First-principles data

When the band of the C-H stretch of CH2 bonded to two C (the higher in wavenumber of 2 such; one mode per cell) at the reacting site after the step Ru(chd)(CO)3 → Ru(chd)(CO)2* + CO (chd = 1,3-cyclohexadiene) on α-Al₂O₃(0001) (hydroxylated, bridging OH: 15.3 nm⁻²) (1.4 nm² cell) is calculated with rev-vdW-DF2 (remark: not checked against measurements; the product may have lower forms), the IR intensity per cell with the field normal to the surface is 1.6 km/mol.
When the band of the antisymmetric Ti-Cl stretch of Cl bonded to Rh and Ti (one mode per cell) at the reacting site after the step TiCl4 → TiCl3* + Cl* on bare Rh(111) (1.0 nm² cell) is calculated with rev-vdW-DF2 (remark: not checked against measurements; the product may have lower forms), the IR intensity per cell with the field normal to the surface is 0.4 km/mol.
We ran r²SCAN+rVV10 on the band of the Hf-N stretch of N bonded to two C and Hf (mixed with the N-C stretch of CH2 bonded to C and N; the 2nd highest in wavenumber of 3 such; one mode per cell) at the reacting site after the step O-H* + Hf(NEtMe)4 → O-Hf(NEtMe)3* + HNEtMe on α-cristobalite SiO₂(101) slab bearing 4.9 single silanols (≡Si-OH) per square nanometer of surface (1.6 nm² cell) (remark: not checked against measurements; the product may have lower forms) and found that its IR intensity per cell with the field normal to the surface is 2.0 km/mol.
We ran r²SCAN+rVV10 on the band of the Hf-Cl stretch of Cl bonded to Hf and Ti (2 modes per cell) at the reacting site after the step HfCl4 → HfCl3* + Cl* on bare TiN(100) (1.2 nm² cell) (remark: not checked against measurements; the product may have lower forms; less sure, as it couples to atoms that were held) and found that its IR intensity per cell with the field normal to the surface is 26 km/mol.
When the band of the bend of CH bonded to two C and Ru (mixed with the C-C stretch of CH bonded to two C and Ru; the 4th highest in wavenumber of 6 such; one mode per cell) at the reacting site before the step C5H5* → C5H4* + H* (earlier: Cp is adsorbed alone) on bare Ru(0001) (1.0 nm² cell) is calculated with r²SCAN+rVV10 (remark: not checked against measurements), the IR intensity per cell with the field normal to the surface is 0.0 km/mol.
We ran rev-vdW-DF2 on the band of the C-H stretch of CH bonded to two C, Ir and Pt (mixed with the symmetric C-H stretch of CH3 bonded to Pt; one mode per cell) at the reacting site after the step Pt(MeCp)Me3 → C9H15Pt* + H* (Pt(MeCp)Me3 dissociates at a C-H bond of the ring's methyl) on Ir(111), with a quarter layer of O in fcc hollows (2×2) (1.0 nm² cell) (remark: not checked against measurements; the product may have lower forms) and found that its IR intensity per cell with the field normal to the surface is 5.1 km/mol.
When the band of the C-C stretch of CH3 bonded to C (mixed with the N-C stretch of CH2 bonded to C and N; the lower in wavenumber of 2 such; 3 modes per cell) at the reacting site after the step Si-H* + Hf(NEtMe)4 → Si-Hf(NEtMe)3* + HNEtMe on Si(111), with one H on each top Si atom (1.2 nm² cell) is calculated with DFT-PBEsol (remark: not checked against measurements; the product may have lower forms), the IR intensity per cell with the field normal to the surface is 1.6 km/mol.
When the band of the bend of NH bonded to two Si (one mode per cell) at the reacting site after the step N-MoF5* + NH3 → N-MoF4(NH2)* + HF (earlier: MoF6 binds at N-H and loses F as HF; one surface proton had also moved) on β-Si₃N₄(0001) with 6.0 NH₂/nm² and 6.0 NH/nm² (1.5 nm² cell) is calculated with rev-vdW-DF2 (remark: not checked against measurements; the product may have lower forms), the IR intensity per cell with the field normal to the surface is 2.9 km/mol.
When the band of the rock of CH3 bonded to Si (mixed with the antisymmetric Si-C stretch of CH3 bonded to Si; the 2nd highest in wavenumber of 3 such; 2 modes per cell) at the reacting site after the step S-H* + SiMe3(NMe2) → S-SiMe3* + HNMe2 on zinc-blende ZnS(110) with 1 ML of H₂S (one per surface Zn), one-third dissociated into SH and H (1.2 nm² cell) is calculated with DFT-PBEsol (remark: not checked against measurements; the product may have lower forms), the IR intensity per cell with the field normal to the surface is 1.9 km/mol.
We ran r²SCAN+rVV10 on the band of the O-H stretch of weakly hydrogen-bonded OH bonded to two Zn (one mode per cell) at the reacting site before the step O-H* + O-MoO2Cl* → (O)2MoO2* + HCl (earlier: MoO2Cl2 binds at O-H and loses Cl as HCl) on a-InGaZnO₄ with 6.9 surface OH sites per nm² (1.2 nm² cell) (remark: not checked against measurements; one small patch, and a learned potential made the glass) and found that its IR intensity per cell with the field normal to the surface is 39 km/mol.
When the band of the rock of NH2 bonded to Hf (2 modes per cell) at the reacting site after the step N-H* + N-Hf(NH2)3* → (N)2Hf(NH2)2* + NH3 (earlier: HfCl4 binds at N-H and loses Cl as HCl, then NH3 replaces the grafted group's Cl with NH2, releasing HCl (three times)) on AlN(10-10) fully covered with Al–NH₂ and N–H groups (one adsorbate per top-layer Al or N) (0.9 nm² cell) is calculated with DFT-PBEsol (remark: not checked against measurements; the product may have lower forms; less sure, as it couples to atoms that were held; rough, from few k-points), the IR band intensity per simulation cell (sum over both field directions parallel to the surface) is 410 km/mol.
When the band of the skeletal bend at C bonded to C and three F (mixed with the antisymmetric C-F stretch of CF bonded to C and two F; skeletal bend at C bonded to C and two O; the 2nd highest in wavenumber of 4 such; one mode per cell) at the reacting site after the step OH* + CF3COOH → O2CCF3* + H2O on hydroxylated (-111)-oriented monoclinic HfO₂ surface with 2.3 × 10¹⁴ terminal and 2.3 × 10¹⁴ bridging OH per cm² (1.3 nm² cell) is calculated with rev-vdW-DF2 (remark: not checked against measurements; the product may have lower forms), the IR intensity per cell with the field normal to the surface is 0.5 km/mol.